Calculated properties

r²SCAN run on Ba4Al6O12Te (110) surface (I-43m, cubic) finished: surface formation energy = 1.13 J m⁻²
r²SCAN run on PtS (platinum sulfide) (P4_2/m, tetragonal) finished: G-modulus = 56 GPa, Young's modulus E = 150 GPa
r²SCAN run on Ti2FeAl3 (R-3m), (02-21) surface finished: work function φ = 4.21 eV
r²SCAN run on intermetallic ZrNbFe3Rh (10-11) surface (R3m, rhombohedral) finished: surface formation energy = 2.43 J m⁻²
r²SCAN run on Al5O6(AsO4) (Pmn2_1, orthorhombic) finished: ρ = 3.32 g/cm3, energy relative to competing phases = 30 meV atom⁻¹, cohesive energy (E_coh) = 5.93 eV/atom
r²SCAN run on intermetallic SrCuGa (P2_13, cubic) finished: ρ = 5.19 g/cm3, cohesive energy (E_coh) = 3.18 eV/atom, DOS(EF) = 0.245 per eV per atom
r²SCAN run on intermetallic FeRuAl4 (F222, orthorhombic) finished: ρ = 5.49 g/cm3, energy relative to competing phases = 47 meV atom⁻¹, cohesive energy (E_coh) = 4.68 eV/atom
r²SCAN run on LuNi (Cmcm), elements: metals (remark: another defect is cheaper) finished: ΔE for the lowest-energy site swap of two unlike atoms = 4.36 eV
r²SCAN run on Ca5ZnO6 (C2/m) finished: magnetic moment = 0.00 Bohr magnetons per atom
r²SCAN run on Hf3Ge2SiO12 (C2/c, monoclinic) finished: E_form = -3.01 eV/atom
r²SCAN run on Ta3BeB5 (tantalum beryllium boride) (R32, rhombohedral), (01-12) surface finished: surface formation energy = 2.46 J m⁻²
r²SCAN+rVV10 run on Ba3Ca2As2Te2 (R-3m, rhombohedral) finished: G-modulus = 21 GPa, Young's modulus E = 52 GPa
r²SCAN+rVV10 run on cubic Cs2TlAgCl6 (210) surface finished: surface formation energy = 0.33 J m⁻²
r²SCAN run on Sc3ZnC (scandium zinc carbide) (Pm-3m, cubic) finished: E_form = -0.52 eV/atom
r²SCAN run on BaInI3 (barium indium iodide) (Pnma, orthorhombic) finished: bulk modulus B = 17 GPa
HSE run on K2CaSnO4 (potassium calcium tin oxide) (I-4, tetragonal) finished: theoretical minimum vertical gap between the valence and conduction bands = 4.38 eV, ρ = 3.20 g/cm3, energy relative to competing phases = 40 meV atom⁻¹
r²SCAN+U run on KCuO2 (potassium copper oxide) (Pnma, orthorhombic) finished: weighted surface energy of the Wulff shape = 0.23 J m⁻², dominant facet family's share of the equilibrium crystal shape (ECS) area = 64 %, flatness of the equilibrium crystal shape = 3.06, elongation of the Wulff polyhedron = 3.75, ECS sphericity = 0.55, formation energy ΔEf for a 5 nm crystallite = -1.063 eV/atom
HSE run on Bi2SiO4 (Ccce, orthorhombic) finished: theoretical minimum vertical gap between the valence and conduction bands = 2.66 eV, theoretical band gap with SOC = 2.08 eV
r²SCAN run on Ta3Ru5B2 (tantalum ruthenium boride) (P4/mbm, tetragonal) finished: V/N = 13.2 Å³/atom
HSE run on BN (P6_3/mmc, hexagonal) finished: magnetic moment = 0.00 Bohr magnetons per atom
r²SCAN run on KSr3SbO6 (C2/c, monoclinic) finished: ρ = 4.97 g/cm3, cohesive energy (E_coh) = 4.84 eV/atom
r²SCAN run on intermetallic Ni20Pt9 (P-3, trigonal) (remark: the magnetic order is undecided) finished: largest atomic magnetic moment = 0.84 μ_B, net magnetization = 0.56 T, absolute value of the spin polarization at EF = 60 %, energy of the lowest non-ferromagnetic order relative to the ferromagnetic state = 1 meV per magnetic atom
HSE run on Ba2FeS4 (barium iron sulfide) (P2_1/m, monoclinic) finished: theoretical bandgap = 0.00 eV
r²SCAN run on Sr15Ag4O24 (strontium silver oxide) (P2, monoclinic) finished: theoretical bandgap = 0.45 eV
HSE run on LiZn2Be2AlS6 (Pna2_1, orthorhombic) finished: theoretical minimum vertical gap between the valence and conduction bands = 4.69 eV
r²SCAN run on HfRuIn (I4mm) finished: V/N = 19.7 Å³/atom
the study of a defect (r²SCAN, against HSE06's band edges) run on 2H-ZnS, H interstitial (H_i) finished: ΔEf of the defect at midgap under optimal growth conditions for its formation = 2.12 eV
r²SCAN run on ReRuP (rhenium ruthenium phosphide) (Pnma, orthorhombic) finished: V/N = 13.2 Å³/atom
r²SCAN run on Sr4NiWO8 (strontium nickel tungsten oxide) (Cmmm, orthorhombic) finished: E_form = -2.73 eV/atom
GGA-PBEsol run on Ba2HfOsO6 (barium hafnium osmium oxide) (Fm-3m, cubic) finished: V/N = 13.5 Å³/atom
r²SCAN run on NaMg15Hf15VB64 (P6/mmm, hexagonal) finished: ρ = 6.72 g/cm3, cohesive energy (E_coh) = 6.02 eV/atom, DOS(EF) = 0.12 per eV per atom
r²SCAN run on ordered Cu2Cd0.5Zn0.5GeO4 (12-1) surface (P2, monoclinic) finished: surface formation energy = 0.77 J m⁻²